Crystal & Space group & Functional & Quasi-particle gap from single-shot GW [eV] \\
\hline
ordered In$_{0.875}$Al$_{0.125}$As & F$\bar{4}$3m & G0W0 from r²SCAN & 0.69 \\